Formula & Space group & Theory & Largest longitudinal piezoelectric strain coefficient [pC/N] & Largest longitudinal piezoelectric stress coefficient [C/m²] & Largest transverse coefficient e31,f of a clamped film [C/m²] & Largest longitudinal piezoelectric voltage coefficient [mV m/N] & Largest harvesting figure e31,f²/ε [GPa] & Hydrostatic piezoelectric coefficient [pC/N] \\
\hline
Na$_5$Ca$_2$Al(PO$_4$)$_4$ & Cc & r²SCAN & 7.1 & 0.39 & 0.56 & 94.4 & 4.5 & 4.3 \\